Calculated properties

According to r2SCAN with HSE06 band edges, Na_Ca in orthorhombic CaF2 (remark: further charges may be stable) has a no. of unpaired e⁻ (charge 0) of 1 and a no. of unpaired e⁻ (charge -1) of 0.00.

At the DFT-r2SCAN level, an Al9Mn2(010) slab (P21/c) (top layer Al, then Al and MnAl) shows an E_vac − E_F of 4.20 eV.

At the DFT-HSE06 level, V_O in trigonal YOF (remark: further charges may be stable) shows a (-1/-2) defect level above the top of the valence band of 6.25 eV and a (-1/-2) defect level below the bottom of the conduction band of 0.40 eV.

According to DFT-r2SCAN, the B_Si-Mg_Si complex in 4H-SiC (remark: B_Si–Mg_Si can rearrange into a lower defect) has a (+1/0) defect level above the top of the valence band of -0.05 eV, an acceptor ionization energy (0/-1) of 0.37 eV, a (-1/-2) defect level above the top of the valence band of 0.77 eV and a (-2/-3) defect level above the top of the valence band of 1.75 eV.

According to DFT-r2SCAN, ZnSmPmLi (P4mm) has a magnetic moment at the promethium sites with 4f moments omitted of 0.10 Bohr magnetons and a magnetic moment at the samarium sites with 4f moments omitted of 0.05 Bohr magnetons.

According to r2SCAN+rVV10 with HSE06 band edges, N_Se in ThCuTlSe3 (Cmcm) (site 8f at 0 0.37 0.57, in the growth that favours it most) (remark: further charges may be stable) has an E_form at the VBM (q = 0) of 2.05 eV and an E_form at the VBM (q = -1) of 2.47 eV.

According to r2SCAN+rVV10 with HSE06 band edges, Se_Br in InBa3Se4Br (I4/mcm) has a full width at half maximum of the emission band at 300 K for electron capture at charge 0 of 0.42 eV.

At the r2SCAN+rVV10 level, a Bi3S4(20-1) slab (C2/m) (top layer BiS, then S) shows an isotropic surface stress f (tensile positive) of 0.1 N/m.